DFT results

Within HSE06 on r2SCAN geometries, a Ga atom (bonded to 4 O; 3.65 Å from the defect) at interstitial H (charge +1; as a hydroxyl; nearest metals Zn at 2.4 Å, In at 2.6 Å, Zn at 2.6 Å, Zn at 2.8 Å and In at 2.9 Å) in InGaZnO4 (amorphous, low density, 5.24 g/cm³) (remark: such values missed their lab check; a learned potential made the glass) is found to have a quadrupole coupling C_Q of ⁷¹Ga of 16.6 MHz.